At the r²SCAN level, RuNiAgAl2 [I4mm] (+1.5% biaxial strain in the (001) plane) shows an energy relative to the unstrained cell of 4.752 meV/atom and a mean in-plane stress, positive in tension of 3.726 GPa.

According to PET-OMat-S+D3(BJ) (machine-learned potential), RbCdSbBr3Cl3 [P1] (+0.8% uniaxial strain along [100]) has an energy relative to the unstrained cell of 0.136 meV/atom and a uniaxial stress, positive in tension of 0.106 GPa.

According to PET-OMAD-S (machine-learned potential), Pt3Au2 [P-3m1] (+3% biaxial strain in the (11-20) plane, other dimensions held) has an energy relative to the unstrained cell of 39.45 meV/atom and a mean in-plane stress, positive in tension of 12.23 GPa.

According to GGA-PBEsol, magnesium peroxide [Pa-3] (+3% uniaxial strain along [001], other dimensions held) has an energy relative to the unstrained cell of 6.217 meV/atom and a uniaxial stress, positive in tension of 6.732 GPa.